Computed values

Within r2SCAN+rVV10, the band of the symmetric Si-H stretch of SiH3 bonded to Ge (2 modes per cell) at the reacting site after the step Si2H6(g) → SiH3* + SiH3* (at neighbouring atoms of two dimers in one row (bare Ge and bare Ge)) on otherwise H-covered Si(001)-2×1 (2.4 nm² cell) (remark: the product may have lower forms) is found to have a harmonic wavenumber of the band's lowest mode of 2196 cm-1 and a harmonic wavenumber of the band's highest mode of 2200 cm-1.
Within r2SCAN+rVV10, the band of the skeletal bend at N bonded to two C and Hf (mixed with the skeletal bend at Hf bonded to five N; the higher in wavenumber of 2 such; 2 modes per cell) at the reacting site after the step N-H* + Hf(NEtMe)4 → N-Hf(NEtMe)3* + HNEtMe on (101) facet of SiO₂ (α-cristobalite) terminated by NH₂ at an areal density of 4.9 nm⁻² (cell area 1.6 nm²) (remark: such values missed their lab check in r2SCAN+rVV10; one of several forms of this termination; the product may have lower forms) is found to have a harmonic wavenumber of the band's lowest mode of 419 cm-1, a harmonic wavenumber of the band's highest mode of 428 cm-1, a harmonic wavenumber (as seen by a field normal to the surface) of 428 cm-1 and a harmonic wavenumber (as seen by a field parallel to the surface) of 420 cm-1.
The band of the rock of CH3 bonded to C (the 2nd highest in wavenumber of 4 such; 3 modes per cell) at the reacting site after the step Ge-H* + Hf(NEtMe)4 → Ge-Hf(NEtMe)3* + HNEtMe on Ge(100)-(2×1) with the dangling bond of each dimer atom saturated by H (cell area 1.3 nm²) was studied in r2SCAN+rVV10 (remark: the product may have lower forms), where its harmonic wavenumber of the band's lowest mode equals 897 cm-1 and its harmonic wavenumber of the band's highest mode equals 907 cm-1.
The band of the symmetric N-H stretch of weakly hydrogen-bonded NH2 bonded to Si (the lower in wavenumber of 2 such; 2 modes per cell) at the reacting site after the step N-H* + MoCl5 → N-MoCl4* + HCl on β-Si₃N₄(0001) surface terminated with 6.0 NH₂ and 6.0 NH per nm² (cell area 1.5 nm²) was studied in r2SCAN+rVV10 (remark: such values missed their lab check in r2SCAN+rVV10; the product may have lower forms), where its harmonic wavenumber of the band's lowest mode equals 3441 cm-1 and its harmonic wavenumber of the band's highest mode equals 3449 cm-1.